Simulation summary

DFT-r2SCAN predicts that Al₉Au₂Sr₃ [Immm, #71] has a cell volume per atom of 21 A^3/atom.
r²SCAN+U predicts that Pu₂KCl₆ [P3̄1m, #162] has a cell volume per atom of 34 A^3/atom.
r²SCAN+U+rVV10 gives Ti₃SCl₇ [P3, #143] a cell volume per atom of 23 A^3/atom.
DFT-r2SCAN predicts that Ir₃Ni₂Ca [P6/mmm, #191] has a cell volume per atom of 16 A^3/atom.
DFT-r2SCAN predicts that Sc5ZrRu4 [P4/mmm] has a cell volume per atom of 18 A^3/atom.
DFT-r2SCAN predicts that Np₄LaO₁₂ [C2/m, #12] has a cell volume per atom of 17 A^3/atom.
DFT-r2SCAN gives Sc₃SiSe [P2₁/m, #11] a cell volume per atom of 22 A^3/atom.
r²SCAN+rVV10 gives Na3YPu2Te6 [C2/m] a cell volume per atom of 32 A^3/atom.
r²SCAN+rVV10 predicts that ULaK₂Te₄ [P2/m, #10] has a cell volume per atom of 38 A^3/atom.
r²SCAN+rVV10 gives SrSb₂Se₄ [Cmcm, #63] a cell volume per atom of 28 A^3/atom.
r²SCAN+rVV10 predicts that C₁₄H₁₆MnN₂O₆ [P2₁/c, #14] has a cell volume per atom of 9 A^3/atom.
r²SCAN+rVV10 predicts that Zr₂HfS₆ [C2/m, #12] has a cell volume per atom of 23 A^3/atom.